Relaxed structures from a DFT study of the gas-phase abstraction Ni(tmeda)Cl2 + NH2 → Ni(CH3N(CH3)CH2CHN(CH3)CH3)Cl2 + NH3; tmeda: tetramethylethylenediamine

They can include metastable forms and fragments. Learned potentials proposed many of the starting structures.

The products' complex (6 C, 2 Cl, 18 H, 3 N and 1 Ni atoms, doublet), relaxed in ωB97X-D3(BJ):
30
pbc="F F F"
Ni 0.035 -1.307 -0.411
C 1.178 -1.02 2.447
H 1.349 -2.094 2.597
H 2.031 -0.638 1.876
H 1.124 -0.509 3.428
N -0.071 -0.826 1.701
C -1.207 -1.318 2.487
H -2.127 -1.226 1.897
H -1.044 -2.38 2.718
H -1.304 -0.758 3.438
C -0.237 0.585 1.297
H 0.131 1.286 2.075
H -1.306 0.765 1.138
C 0.51 0.708 -0.011
H 1.59 0.528 0.025
H 1.073 -1.271 -2.876
N 0.148 1.626 -0.946
C -1.209 2.152 -1.023
H -1.488 2.645 -0.081
H -1.928 1.339 -1.23
H -1.25 2.901 -1.824
C 0.967 1.77 -2.136
H 1.117 2.836 -2.369
H 0.485 1.292 -3.006
H 1.944 1.297 -1.972
Cl 2.142 -2.201 -0.372
Cl -2.246 -1.179 -0.692
N 0.155 -1.499 -2.511
H 0.016 -2.495 -2.656
H -0.58 -1.01 -3.008

The reactants' complex (6 C, 2 Cl, 18 H, 3 N and 1 Ni atoms, doublet), relaxed in ωB97X-D3(BJ):
30
pbc="F F F"
Ni 0.157 -1.768 -1.121
C 1.117 -1.595 1.606
H 1.364 -2.661 1.537
H 1.944 -1.023 1.164
H 1.004 -1.302 2.665
N -0.136 -1.343 0.867
C -1.202 -2.216 1.395
H -2.121 -2.044 0.821
H -0.897 -3.264 1.273
H -1.381 -2 2.463
C -0.549 0.075 0.986
H -0.649 0.345 2.053
H -1.538 0.156 0.52
C 0.424 1.031 0.301
H 1.347 1.112 0.894
H 0.727 0.62 -0.694
N -0.144 2.362 0.171
C -1.102 2.452 -0.924
H -1.885 1.689 -0.828
H -0.619 2.31 -1.914
H -1.583 3.442 -0.91
C 0.889 3.377 0.033
H 0.423 4.373 -0.008
H 1.5 3.246 -0.887
H 1.563 3.353 0.903
Cl 0.865 -3.835 -0.896
Cl -1.839 -1.186 -1.852
N 0.862 -1.687 -2.879
H 0.148 -1.457 -3.573
H 1.307 -2.561 -3.165

The reactants' complex (6 C, 2 Cl, 18 H, 3 N and 1 Ni atoms, doublet), relaxed in ωB97X-D3(BJ):
30
pbc="F F F"
Ni -0.234 1.214 0.681
C 2.346 1.161 -0.705
H 2.721 0.963 0.306
H 3.051 0.774 -1.464
H 2.236 2.247 -0.818
N 1.02 0.534 -0.864
C 0.492 0.862 -2.196
H -0.475 0.367 -2.358
H 1.193 0.534 -2.984
H 0.351 1.948 -2.263
C 1.099 -0.925 -0.666
H 1.821 -1.114 0.138
H 1.478 -1.425 -1.577
C -0.262 -1.486 -0.28
H -0.221 -2.59 -0.222
H -1.005 -1.226 -1.048
N -0.719 -0.911 0.998
C -0.026 -1.545 2.132
H -0.341 -1.063 3.064
H 1.056 -1.4 2.057
H -0.264 -2.625 2.165
C -2.163 -1.12 1.163
H -2.489 -0.656 2.105
H -2.704 -0.649 0.333
H -2.407 -2.198 1.197
Cl -0.266 3.433 0.105
Cl 1.123 1.335 2.467
N -1.946 1.502 -0.357
H -2.596 2.099 0.157
H -1.87 1.959 -1.264
